Simulation summary

CaO4Sr (space group No. 12), p-type carriers by HSE06 + SOC → Seebeck coefficient at 900 K (doping 1e+18 per cm³) 833 μV/K, Seebeck coefficient at 900 K (doping 1e+19 per cm³) 635 μV/K, Seebeck coefficient at 900 K (doping 1e+20 per cm³) 436 μV/K, Seebeck coefficient at 900 K (doping 1e+21 per cm³) 240 μV/K